Computed values

rev-vdW-DF2 run on the reaction Ta((CH3)3CNH)(NH)* + H* → Ta(NH)* + (CH3)3CNH2* on N-terminated ε-TaN(10-11) (remark: the saddle is only one stage's, and another may be higher; DFT didn't follow the whole path) finished: d(Ta–N) at the transition state for the bond being cleaved = 3.31 Å, transition-state N–H distance for the bond being formed = 1.03 Å, rigid-slab imaginary frequency at the first-order saddle point, given as a positive number = 113 1/cm, Bader charge on the adsorbate in the transition state (net) = 0.52 e, ZPE correction to Ea,fwd = 0.08 eV
rev-vdW-DF2 run on the reaction Ta(N(CH3)2)2* → Ta(N(CH3)2)* + N(CH3)2* on Si-terminated TaSi2(10-12) finished: d(Ta–N) at the transition state for the bond being cleaved = 3.88 Å, rigid-slab imaginary frequency at the first-order saddle point, given as a positive number = 35 1/cm, Bader charge on the adsorbate in the transition state (net) = 0.06 e, ZPE correction to Ea,fwd = -0.03 eV